When Ni3PdGe4 (space group Pm) is calculated with PET-OMat-S (machine-learned potential), the formation energy from the elements is -0.31 eV atom⁻¹. When Mg6CdZnO8 (space group Cmmm) is calculated with PBEsol (remark: doubtful: it includes the strain energy of another functional's geometry), the formation energy from the elements is -2.34 eV atom⁻¹. When VWSi4 (space group C2/m) is calculated with PBE, the formation energy from the elements is -0.39 eV atom⁻¹. We ran vdW-DF on ordered Sn0.5Ge0.5Se (space group Pmn21) and found that its formation energy from the elements is -0.41 eV atom⁻¹. When Zr3CN2 (space group C2/m) (C2/m ordering, 56% unlike pairs) is calculated with rSCAN (remark: doubtful: it includes the strain energy of another functional's geometry), the formation energy from the elements is -1.74 eV atom⁻¹. We ran PET-OMat-S (machine-learned potential) on TiTaGe2Si2 (space group C2) and found that its formation energy from the elements is -0.40 eV atom⁻¹. We ran MACE-MPA-0+D3(BJ) (machine-learned potential) on CsLiNb2O6 (space group R3) and found that its formation energy from the elements is -2.58 eV atom⁻¹. When Sr4IrCrO8 (space group Cmmm) is calculated with PBE+U, the formation energy from the elements is -2.61 eV atom⁻¹. We ran MS2 on Ge4SSe2Te (space group Pm) (remark: doubtful: it includes the strain energy of another functional's geometry) and found that its formation energy from the elements is -0.15 eV atom⁻¹. When TiWO5 (space group Pmn21) is calculated with rSCAN (remark: doubtful: it includes the strain energy of another functional's geometry), the formation energy from the elements is -2.68 eV atom⁻¹. We ran PW91 on BaSrHf2O6 (space group Fm-3m) (remark: doubtful: it includes the strain energy of another functional's geometry) and found that its formation energy from the elements is -3.59 eV atom⁻¹. When ordered AgCl0.5Br0.5 (space group Imma) is calculated with PBE, the formation energy from the elements is -0.41 eV atom⁻¹.